Computed values

2-MnP4 (P-1)
functional: DFT-HSE06
calculated smallest direct band-gap energy E_g,dir: 1.70 eV
experimental value: MnP4 (monoclinic 8-layer (8L), C2/c): band gap 0.28 eV (single crystal, thermal gap, twice the resistivity activation energy, resistivity vs temperature)

La23CmCu24Bi32 (I-4)
functional: r2SCAN+rVV10
remark: the magnetic order is undecided
maximum local magnetic moment: 6.85 μ_B
spontaneous magnetization: 0.04 T
E(lowest non-FM order) − E(FM): 0.0 meV per magnetic atom

IrGa2(331) surface (Fm-3m)
functional: DFT-r2SCAN
electron work function: 4.5 eV

CoFe4Se4 (I4/m)
functional: DFT-r2SCAN
ΔE_f: -0.3 eV per atom

layered perovskite Sr2VO4(001) surface
functional: DFT-r2SCAN
remark: on (001), O next to Sr, H to O and Sr
dissociation barrier of adsorbed H2O (r2SCAN): 0.05 eV
energy of the H2O dissociation transition state with the r2SCAN functional: -0.78 eV

RbSc4FeIrTe2 (P4/mmm)
functional: DFT-r2SCAN
ΔE_f: -0.9 eV per atom

Ho4IrAl (F-43m)
functional: DFT-r2SCAN
remark: 4f moments left out
total magnetic moment per atom: 0.0 μ_B/atom

Cu2RuI5 (Cm)
functional: revTPSS
mass density: 6.16 g/cc
Fermi-level density of states: 0.74 per eV per atom

ScZrCo2Si2 (Pmn2_1)
functional: DFT-r2SCAN
maximum local magnetic moment: 0.98 μ_B
spontaneous magnetization: 0.00 T
abs((N_↑ − N_↓)/(N_↑ + N_↓)) at E_F: 0.00 %
E(lowest non-FM order) − E(FM): -35 meV per magnetic atom

Al2AsP (Pna2_1)
functional: r2SCAN+rVV10
total magnetic moment per atom: 0.0 μ_B/atom

Mg3Hg4Te3 (P-43n)
functional: r2SCAN+rVV10
mass density: 7.32 g/cc
formation energy with respect to competing phases: 215 meV per atom
E_coh per atom: 2.00 eV per atom

Ca2Mg3H2Si2O8 (P2_1/c)
functional: DFT-HSE06
calculated smallest direct band-gap energy E_g,dir: 6.04 eV

Tb2SeS (R3m)
functional: DFT-r2SCAN
ΔE_f: -2.2 eV per atom

LuAg3Sb2S6 (R3), (11-26) surface
functional: r2SCAN+rVV10
surface energy: 0.4 J m⁻²

Ni8In3GaN2 (P2_1/m)
functional: DFT-r2SCAN
atomic volume: 12 Å3/atom

Ti2CoBeAl2 (Cmcm)
functional: DFT-r2SCAN
maximum local magnetic moment: 0.69 μ_B
spontaneous magnetization: 0.27 T
abs((N_↑ − N_↓)/(N_↑ + N_↓)) at E_F: 38 %
E(lowest non-FM order) − E(FM): 10 meV per magnetic atom